ωB97X-D3(BJ) gives gaseous MoF2Cl2⁺ (doublet, cation of: dichlorodifluoromolybdenum) a Hirshfeld charge on the Mo atom of 1.05 e, a Hirshfeld charge on each F atom of -0.11 e, a Hirshfeld charge on each Cl atom of 0.08 e, a Hirshfeld spin population on the Mo atom of 0.73, a Hirshfeld spin population on each F atom of 0.03 and a Hirshfeld spin population on each Cl atom of 0.11. ωB97M-V//ωB97X-D3(BJ) predicts that gaseous Ni(SiH3)(acac) (acac: acetylacetonate) has a ground-state spin multiplicity of 3. r²SCAN+rVV10 gives a 4-atom Ir cluster on monolayer WSe2 (unreacted with the surface) (remark: this method missed its lab check) an energy of the heaped or upright form less the flat-lying form of -0.71 eV. r²SCAN predicts that an In atom (bonded to 6 O; 3.97 Å from the defect) at interstitial H (charge +1; as a hydroxyl; nearest metals In at 2.6 Å, Ga at 2.6 Å, In at 2.6 Å, Ga at 2.6 Å and In at 2.9 Å) in a-In–Ga–Zn–O with cation ratio In:Ga:Zn = 2:1:1 (remark: not checked against measurements; a learned potential made the glass; includes a lasting rearrangement of the glass; without the cell's charged background, about 0.2 eV higher per unit of positive charge; with the core hole its sign may differ) has an initial-state In 1s binding-energy shift (relative to its element's mean in the defect-free film) of 0.28 eV and an initial-state In 1s binding-energy shift (relative to the same atom without the defect) of 0.23 eV. harmonic transition-state theory on r²SCAN+rVV10//rev-vdW-DF2 predicts that O2* dissociation to 2 O* on Cp/Ru(0001) at 1.3 Cp/nm² (surface cell area 1.59 nm²) (remark: the same calculation in rev-vdW-DF2 missed its lab check on clean surfaces' barriers) has a log10 of the backward rate constant in s⁻¹ (300 °C, per site at unit coverages) of -21.4. GGA-PBEsol predicts that polar orthorhombic (Pca21) ZrO2 with uncompensated vacancies on 1.56% of the O sites ((001) film at -2% biaxial strain, Zr32O63 cell, single domain, axis 1 the long one and 3 along the polarization as counted from fluorite) (remark: not checked against measurements) has a piezoelectric constant d33,f of a clamped film (along its normal) of -2.98 pm/V. DLPNO-CCSD(T)/CBS//B3LYP-D4 plus ωB97M-V/SMD solvation with no outer waters gives the reaction of [VO2(OH)2]⁻ with H3PO4 in water to give [VO2(H2PO4)(OH)]⁻ and H2O (ligand, in any protonation state: phosphate) (remark: not checked against measurements, and ωB97M-V/SMD's mean absolute error on binding constants is 8.1 log units; a large T1 diagnostic) a log10 of the equilibrium constant at 25 °C of 5.5. r²SCAN gives hexagonal SiC in P63mc (4H, strained along the (10-10) normal, no Poisson relaxation) an in-plane normal stress (along [-12-10], at the highest stress, positive in tension) of 6.23 GPa, an in-plane normal stress (perpendicular to [-12-10] in the plane, at the highest stress, positive in tension) of 4.82 GPa, a shortest Si-C distance (among the unstrained crystal's neighbours, at the highest stress) of 1.89 Å and a longest Si-C distance (among the unstrained crystal's neighbours, at the highest stress) of 2.21 Å.